DFT results

Q: What does SevenNet-0 (machine-learned potential) give for Ti$_6$P$_2$O in C2/m?
A: The cell volume per atom is 14.0 Å³/atom.

Task: estimate the DFT-LDA result for HfTaSe$_4$ in P-3m1 ((0001) plane strained biaxially by +0.5%).
Answer: calculated band gap 0.00 eV

Q: What does DFT-LDA give for PbHgS$_2$ in P3m1 (under 2 GPa pressure)?
A: The m$_e$* is 0.34 m0.

Q: What does r2SCAN meta-GGA give for CdZn$_4$S$_2$Se$_3$ in Imm2 ((100) plane strained biaxially by -1%)?
A: The m$_e$* is 0.15 m0.